DFT results

1. Gd substituting for Hf paired with an O vacancy at the 180° domain wall on (010) in polar orthorhombic (Pca2₁) HfO₂, tetragonal distortion in antiphase across a Pbca-like boundary, polar layers not offset, net charge +1, pair at nonpolar parent coordinates (0, 0, 0) and (0.25, -0.25, -0.25), O site of coordination number 3, 53 Å² of boundary per pair: LDA on r²SCAN+rVV10 geometries (remark: not checked against measurements; the defect partly reverses its neighbours; the defect changes its form as the wall passes; the defect's form is only metastable; uncorrected for its images' field, which can attract the wall) absolute energy difference between the two domains 0.242 eV
2. thermal ALD of Ni2Si on Ni-terminated δ-Ni2Si(100) (axes b < a < c) from Ni(Me-amd)2, then Si2H6, doses: 10 Pa for 2 s then 100 Pa for 10 s, with 5 s purges, Me-amd: N,N'-dimethylacetamidinate: a mean-field microkinetic model on RPBE//rev-vdW-DF2 (worse than guessing on published processes) (remark: this model missed its lab check; growth from the precursor alone may be false; the precursor already loosens a ligand as it lands; the model has no sink for the precursor's carbon, so any that stays limits growth; saturation is unsure, as dense layers rebuild the surface; unlimited, CVD-like growth from an endless supply of gas, off the film's composition) net growth per cycle (GPC) of Ni at 100 °C 1900 atoms/nm², net growth per cycle (GPC) of Si at 100 °C 1900 atoms/nm², net growth per cycle (GPC) of Ni at 200 °C 160000 atoms/nm², net growth per cycle (GPC) of Si at 200 °C 320000 atoms/nm², net growth per cycle (GPC) of Ni at 300 °C 140000 atoms/nm², net growth per cycle (GPC) of Si at 300 °C 290000 atoms/nm²
3. Mo in place of Nb at the 180° domain wall on (11-20) in R3c LiNbO3, the Y wall, charge +1, defect at (0.5, 0.5, 0.5) of the non-polar parent's rhombohedral cell, one defect per 82 Å² of wall: HSE06 on r²SCAN+rVV10 geometries (remark: not checked against measurements) clean-wall barrier for an equal wall area 0.219 eV
4. Al₂O₃ in non-crystalline form, reaction Al-O + HBr → Al-Br + H-O of one molecule with one Al-O bond, one bond chosen for a low-lying TS, d(Al–O) = 1.88 Å, ∠Al–O–Al = 94° and 131° from this bond, 5 O on the attacked Al, 3 Al on the leaving O: PBE0-D3(BJ) on r²SCAN+rVV10 geometries (remark: a learned potential made the glass; the molecule falls apart with no barrier; the attacked bond doesn't fully break) calculated Γ-point electronic gap of the cell in the reaction's final state 6.14 eV
5. Ir (iridium) in Fm3̄m, cubic, suspended (100)-oriented film, 0.77 nm in thickness,, thickness: 4 atomic layers, adsorbate: H (ordered, top side only), coverage: 6.7 atoms/nm²: r2SCAN separation of atomic planes 1 and 2 from the top after relaxation 1.850 Å, separation of atomic planes 2 and 3 from the top after relaxation 1.966 Å, separation of atomic planes 3 and 4 from the top after relaxation 1.823 Å
6. Mo(321) with adsorbed CH₃C(CH₂)N: rev-vdW-DF2 (remark: this method missed its lab check) formation energy relative to CH₄(g), NH₃(g) and H₂(g) 0.79 eV
7. SiF₄ adsorption on Si(100)-2×1 with a single Cl on each atom of every dimer, non-dissociative adsorption, θ = 0.85 nm⁻²: r²SCAN+rVV10 net charge of the adsorbed species by Bader partitioning -0.02 e, shift in the local vacuum level above the surface upon adsorption 0.05 eV
8. monoclinic HfO2 in P21/c, interstitial Co, net spin 1 μB at charge -2 and 0 μB at charge -3: DD-r²SCAN (remark: one charge is never the lowest (negative U); may be a broken-symmetry spin state) ε(2-/3-) − E_v 5.99 eV, E_c − ε(2-/3-) 0.59 eV
9. amorphous InGaZnO4 of low density (4.75 g/cm³), In atom (bonded to 5 O; 3.56 Å from the defect) at an O vacancy (charge 0; the missing O was bonded to 2 In and 1 Zn; nearest metals In at 1.8 Å, Zn at 2.2 Å, In at 2.5 Å, Ga at 3.3 Å and In at 3.6 Å): HSE06 on r²SCAN geometries (remark: such values missed their lab check, which had only other elements; a learned potential made the glass; includes a lasting rearrangement of the glass) ¹¹⁵In nuclear quadrupole coupling constant (C_Q) 374 MHz
10. TiAl in P4/mmm, randomly placed Al atoms on Ti sites, 5.9 per 100 lattice sites, or 12% of the Ti sites: PBEsol rms displacement u_rms of atoms from their lattice sites 0.05 Å, largest principal strain against the perfect crystal at equal volume (in any cell, uncertain by up to 2 points) 0.4 %
11. single Mg dopant replacing a host atom 4.5 Å under the Ti(0001) surface: RPBE on rescaled rev-vdW-DF2 geometries (remark: the same calculation in rev-vdW-DF2 missed its lab check on pure metals; magnetic, but relaxed without spin) Mg_Ti defect formation energy with chemical potentials from solid Mg and solid Ti 0.41 eV
12. GaEt3 adsorbed on hydroxylated wurtzite ZnO(0001), with 5.6 bridging OH per nm², non-dissociative adsorption, θ = 0.92 nm⁻²: r²SCAN+rVV10 (remark: the slab has an unscreened polarization field; at best metastable, as a reacted form is lower in r2SCAN+rVV10; a bond of the surface opens) surface deformation energy 0.75 eV, adsorbate deformation energy 0.44 eV, interaction energy of the deformed adsorbate and surface -3.08 eV, nonlocal correlation contribution to the adsorption energy (dispersion) -0.60 eV
13. elementary step Al(CH₃)₃I* + * → Al(CH₃)₃* + I* on Cu(111): harmonic transition-state theory on RPBE//rev-vdW-DF2 (remark: only an estimate, as no saddle converged) base-10 logarithm of the per-site reverse rate constant in s⁻¹ at 300 °C and unit coverages 12.5
14. (112) slab of tetragonal MoSi₂ with one W atom substituted at the Mo site 5.0 Å below its Si-terminated surface: BEEF-vdW on rescaled rev-vdW-DF2 geometries (remark: the same calculation in rev-vdW-DF2 missed its lab check on pure metals) W_Mo defect formation energy with chemical potentials from solid W and solid Mo 0.47 eV
15. process LuF₂(g) + e⁻ → LuF(g) + F⁺(g) + 2e⁻: B2GP-PLYP-D3(BJ)//ωB97X-D3(BJ) (remark: not checked against measurements) thermodynamic threshold energy at 0 K 23.13 eV
16. amorphous In-Ga-O with In:Ga = 1:1, Ga atom (bonded to 5 O at 1.85 to 2.35 Å), defect-free, melt-quenched sample 2: HSE06 on r²SCAN geometries (remark: such values missed their lab check; a learned potential made the glass) C_Q(⁷¹Ga) -24.3 MHz
17. bixbyite indium oxide, Er replacing In, on the 24d site with 6 O neighbours at a mean 2.19 Å, with chemical potentials relative to the elements of 0 eV for Er and 0 eV for In: r²SCAN with HSE06 band edges (remark: the guest's 4f shell is frozen; not checked against measurements) E_form at the VBM (q = 0) -4.66 eV, energy of defect formation with the Fermi level at the gap centre -4.66 eV
18. filled beta-Mn-type Mo₃Pd₂N, r2SCAN-optimized geometry: LAK ρ₀λ product (constant mean free path approximation) 53.2 ×10⁻¹⁶ Ω m²
19. alpha-quartz silica in P3₂21, trigonal, Li in an interstitial position, total magnetization (μB): 0 for q = +1, 1 for q = 0: r2SCAN (remark: one charge is never the lowest (negative U); such barriers missed their lab check, and real ones can be far lower) classical barrier for hole capture at charge state 0 (configuration-coordinate diagram) 1.77 eV
20. gas-phase reaction e + ScS → S⁺ + Sc + 2e: r²SCAN-D4//ωB97X-D3(BJ) (remark: not checked against measurements) thermodynamic threshold energy at 0 K 15.71 eV
21. clean (110) surface of molybdenum in comparison with amorphous HfO₂ bearing 6.7 OH per square nanometer, initial uptake of MoO2Cl2 after the inhibitor butanal (100 Pa; a layer with a one-molecule gap in each cell wherever it stays), at 10 Pa precursor: transition-state theory on r²SCAN+rVV10 (no better than guessing on published processes) (remark: this method missed its lab check on sticking probabilities; first steps on ideal surfaces, not a film's selectivity; one patch of a glass that a learned potential made; this approach missed its lab check on selectivity; uptake on HfO2 is rough; uptake on Mo(110) is rough) log10 of the uptake selectivity for Mo(110) over HfO₂ (ratio of rates) at 250 °C 0.0, log10 of the uptake selectivity for Mo(110) over HfO₂ (ratio of rates) at 400 °C 0.0, log10 of the uptake selectivity for Mo(110) over HfO₂ (ratio of rates) at 550 °C 0.0
22. amorphous In-Ga-Zn oxide (In:Ga:Zn = 2:2:1), O atom (of a hydroxyl; neighbours Ga at 1.86 Å (which has 4 O), In at 2.31 Å (6 O), Zn at 2.39 Å (5 O); H at 0.973 Å; 0.97 Å from the defect) at interstitial H (charge +1; as a hydroxyl; nearest metals Ga at 2.4 Å, In at 2.5 Å, Zn at 2.8 Å, Ga at 2.9 Å and In at 3.4 Å): LAK on r²SCAN geometries (remark: such values missed their lab check; a learned potential made the glass) electric quadrupole coupling constant C_Q of the O-17 nucleus -6.23 MHz, quadrupolar asymmetry 0.77
23. excess K atom in BPSG with B:P:Si = 3:2:14, q = +1, ensemble mean over amorphous models, lowest-energy site in each: r2SCAN (remark: this method missed its lab check; the glass is a bond-switching model) nearest-neighbour distance from K 2.54 Å
24. amorphous oxide with a metal composition of In:Ga:Zn = 5:1:6, Zn atom (bonded to 4 O; 3.90 Å from the defect) at interstitial H (charge -1; as H on metal; nearest metals Zn at 1.7 Å, In at 2.0 Å, In at 2.8 Å, In at 3.0 Å and Zn at 3.1 Å): LAK on r²SCAN geometries (remark: such values missed their lab check; a learned potential made the glass; usually not the lowest form at this charge) zinc-67 quadrupolar coupling C_Q 9.5 MHz
25. reaction cyclo[CH(Si)CHCHCHCH]* → (Cp)* + Si* on Si-terminated C54-TiSi2(111): rev-vdW-DF2 (remark: this method missed its lab check; the surface itself rearranges) transition-state energy relative to the adsorbed reactant 0.30 eV
26. amorphous Si₃N₄ with 4.3 NH₂ and 4.3 NH per 100 Å² of surface, reaction N-H* + Ti(NMe2)4 → N-Ti(NMe2)3* + HNMe2 (Ti(NMe2)4 = tetrakis(dimethylamido)titanium) at a full inhibitor layer of acetic acid (bound by AcOH + NH2* → C2H3O2* + NH3; 4.3 per nm²), less one molecule per cell,, simulation cell cross-section 1.16 nm²: ωB97M-V//r²SCAN+rVV10 (remark: not checked against measurements; from a constrained structure, not a true saddle; its edge-sharing tetrahedra may be unusually reactive; one patch of a glass that a learned potential made; the slab has a lower form) saddle-point energy relative to the isolated reactants 0.04 eV, surface reaction barrier starting from the adsorbed state 1.04 eV, ΔE_TS, inhibited minus uninhibited surface, each at its best site 0.38 eV
27. polar orthorhombic (Pca21) Hf0.5Zr0.5O2 with uncompensated vacancies on 1.56% of the O sites, (111) film at 0% biaxial strain, one quasi-random Hf16Zr16O63 cell: HSE06 on r²SCAN+rVV10 geometries (remark: not checked against measurements) calculated band gap (counting any defect levels) 2.41 eV
28. tetragonal (P42/nmc) phase of HfO₂ doped with Cd on 6.25% of cation sites, with 3.12% of the O sites vacant for charge compensation, fully relaxed Hf₃₀Cd₂O₆₂ supercell, one special quasi-random structure: HSE06 (remark: the same calculation in r2SCAN+rVV10 missed its lab check; the tetragonal cell is distorted, and is tetragonal only on average) one third of the trace of the static dielectric tensor at fixed strain 27.8, lowest principal clamped static permittivity ε^S 23.5, intermediate principal static dielectric constant at constant strain 27.8, ε_max^S (static, largest principal value) 32.2
29. amorphous oxide with a metal composition of In:Ga:Zn = 2:1:1, O atom (bonded to 3 In and 1 Zn; 3.74 Å from the defect) at interstitial H (charge -1; as a hydroxyl; nearest metals Ga at 2.3 Å, Ga at 2.4 Å, Zn at 2.6 Å, Zn at 2.6 Å and Zn at 2.6 Å): r2SCAN (remark: not checked against measurements; a learned potential made the glass; it may ionize in a larger cell; metals trap two of the electrons, and in HSE06 such forms are almost never as stable as charge +1; without the cell's charged background, about 0.2 eV higher per unit of positive charge; with the core hole its sign may differ) O 1s binding energy shift in the initial-state approximation, relative to the O mean in the pristine film 0.01 eV, initial-state contribution to the O 1s binding energy shift, referenced to the same atom with no defect present 0.10 eV
30. oxygen-doped wurtzite Al₀.₇₅Sc₀.₂₅N (6.25% of the anion sites) with 2.08% compensating cation vacancies, (0001) thin film under -3% biaxial strain, one quasirandom Al₃₅Sc₁₂N₄₅O₃ supercell: r²SCAN+rVV10 mean Z* of Al normal to the c axis 2.59 e, mean transverse (Born) effective charge Z*_T of Al for displacement and polarization along c 2.68 e, mean Z* of Sc normal to the c axis 3.05 e, mean transverse (Born) effective charge Z*_T of Sc for displacement and polarization along c 3.19 e, mean Z* of N normal to the c axis -2.69 e, mean transverse (Born) effective charge Z*_T of N for displacement and polarization along c -2.75 e
31. amorphous In-Ga-Zn oxide (In:Ga:Zn = 2:1:2), Ga atom (bonded to 5 O; to 4 O without the defect; 2.40 Å from the defect) at interstitial H (charge -1; as a hydroxyl; nearest metals Ga at 2.4 Å, Zn at 2.4 Å, Zn at 2.6 Å, Zn at 2.7 Å and Zn at 2.9 Å): r2SCAN (remark: not checked against measurements; a learned potential made the glass; metals trap two of the electrons, and in HSE06 such forms are almost never as stable as charge +1; includes a lasting rearrangement of the glass; without the cell's charged background, about 0.2 eV higher per unit of positive charge; with the core hole its sign may differ) Ga 1s binding energy shift in the initial-state approximation, relative to the Ga mean in the pristine film -0.20 eV, initial-state contribution to the Ga 1s binding energy shift, referenced to the same atom with no defect present -0.12 eV
32. amorphous oxide with a metal composition of In:Ga:Zn = 2:1:3, In atom (bonded to 6 O at 2.06 to 2.34 Å), defect-free, melt-quenched sample 1: LAK on r²SCAN geometries (remark: such values missed their lab check, which had only other elements; a learned potential made the glass) ¹¹⁵In nuclear quadrupole coupling constant (C_Q) -154 MHz